DFT results

Task: estimate the r2SCAN+D3(BJ) result for ZrSnS3Se (Cm).
Answer: lattice constant a 24.77 Å, lattice constant b 3.687 Å, lattice constant c 6.481 Å and β of the conventional cell 103.7 °

Task: estimate the DFT (LDA) result for a sheet of SbSeCl.
Answer: ionization energy 6.18 eV

Q: What does DFT-PBEsol give for a Pt_Fe center in FeIr7 (I4/mmm) (1 out of 4) (remark: doubtful)?
A: The net spin moment of the cell is 2.508 μB.

Q: What does r2SCAN+rVV10 give for a N_O center (4-fold site) in NiCu3O6 (Cmmm) (1 out of 18) (remark: doubtful: the cell's symmetry or starting geometry may have kept it from a lower structure)?
A: The density of states within about 0.4 eV of the Fermi level is 0.325 states/eV per atom, the spin polarisation near the Fermi level is -30.77 %, the net spin moment of the cell is 5.921 μB and the largest spin moment on one atom is 0.853 μB.

Task: estimate the r2SCAN+rVV10 result for the CoPSe (100) surface (P2_1/c) (5.5 Å slab).
Answer: work function 4.95 eV

Q: What does PET-MAD-S 1.6 (machine-learned potential) give for AlNbCN (P3m1)?
A: The volume is 12.6 Å³ per atom.

Task: estimate the TASK result for the (001) surface of Sc5SbTe4 (I4/m) (8.7 Å film).
Answer: calculated band gap 0.00 eV

Q: What does DFT-HSE06 give for the BaAg2GaGe (100) surface (P4/nmm) (4.5 Å slab) (remark: doubtful)?
A: The density of states within about 0.2 eV of the Fermi level is 0.294 states/eV per atom.